MACE-MPA-0 (machine-learned potential) gives a neutral vacancy on the Na sublattice (VNa) in NbSmNaKO<sub>5</sub> (P4/nmm) (36-atom supercell, referenced to the pure elements) an E<sub>f</sub> of 2.6 eV.
OFR2 predicts that a neutral Zr vacancy in Zr2AuC (P63/mmc) (32-atom cell, from the pure elements) (remark: doubtful: it includes the strain energy of another functional's geometry) has an E<sub>f</sub> of 4.3 eV.
optB88-vdW gives a neutral vacancy on the Hf sublattice (VHf) in Pd<sub>9</sub>ZrHf<sub>2</sub> (P4/mmm) (24-atom supercell, referenced to the pure elements) (remark: doubtful: it includes the strain energy of another functional's geometry) an E<sub>f</sub> of 3.7 eV.
r2SCAN gives a neutral Cd-on-Pb antisite (site 2 of 3) in Pb3Cd3S5Se (P1) (24-atom cell, from the pure elements) an E<sub>f</sub> of 0.0 eV.
r2SCAN predicts that a neutral vacancy on the K sublattice (VK) in MnKRbF<sub>6</sub> (F-43m) (36-atom supercell, referenced to the pure elements) has an E<sub>f</sub> of 7.1 eV.
PBEsol predicts that neutral antisite Y on the Ta sublattice (YTa) in Ta<sub>2</sub>Y<sub>2</sub>C<sub>3</sub> (P-1) (35-atom supercell, referenced to the pure elements) has an E<sub>f</sub> of 1.2 eV.
SevenNet-0+D3(BJ) (machine-learned potential) gives a neutral vacancy on the Ga sublattice (VGa) (site 2 of 3) in AlGa<sub>3</sub>P<sub>3</sub>As (Pmm2) (32-atom supercell, referenced to the pure elements) an E<sub>f</sub> of 2.9 eV.
HSE06 predicts that a neutral vacancy on the S sublattice (VS) (site 1 of 3) in Zn<sub>6</sub>S<sub>3</sub>Se<sub>2</sub>Te (Cm) (36-atom supercell, referenced to the pure elements) has an E<sub>f</sub> of 3.9 eV.
r2SCAN gives a neutral vacancy on the Ge sublattice (VGe) (11-fold site) in Mn<sub>12</sub>Ge<sub>5</sub> (R32) (34-atom supercell, Mn-rich conditions) an E<sub>f</sub> of 1.0 eV.
HSE06 predicts that a neutral vacancy on the Cu sublattice (VCu) (next to 9 Al and 3 Mo) in Al<sub>8</sub>Cu<sub>2</sub>MoW (P312) (36-atom supercell, referenced to the pure elements) (remark: doubtful: it includes the strain energy of another functional's geometry) has an E<sub>f</sub> of 1.3 eV.
r2SCAN-L predicts that a neutral vacancy on the Mg sublattice (VMg) (site 2 of 5) in ZrMg<sub>14</sub>Ca (P4/mmm) (32-atom supercell, referenced to the pure elements) (remark: doubtful: it includes the strain energy of another functional's geometry) has an E<sub>f</sub> of 0.9 eV.
LDA gives a neutral vacancy on the Si sublattice (VSi) (site 1 of 3) in Ru<sub>6</sub>GeSi<sub>5</sub> (Pmmm) (24-atom supercell, referenced to the pure elements) (remark: doubtful: it includes the strain energy of another functional's geometry) an E<sub>f</sub> of 2.1 eV.
MACE-MPA-0 (machine-learned potential) predicts that neutral antisite Mg on the In sublattice (MgIn) in InMg<sub>5</sub> (Cmmm) (36-atom supercell, In-rich conditions) has an E<sub>f</sub> of 0.4 eV.
PBEsol predicts that a neutral Cd self-interstitial (Cd<sub>i</sub>) in CdO (P6<sub>3</sub>mc) (32-atom supercell, O-rich conditions) has an E<sub>f</sub> of 3.7 eV.
PBEsol gives a neutral vacancy on the Br sublattice (v<sub>Br</sub>) in VRb<sub>2</sub>Cl<sub>5</sub>Br (I4mm) (36-atom supercell, referenced to the pure elements) an E<sub>f</sub> of 0.8 eV.
HSE06 gives a neutral vacancy on the Sr sublattice (VSr) in Fe<sub>3</sub>RuSr<sub>4</sub>O<sub>12</sub> (P4/mmm) (40-atom supercell, referenced to the pure elements) (remark: doubtful: it includes the strain energy of another functional's geometry) an E<sub>f</sub> of 8.9 eV.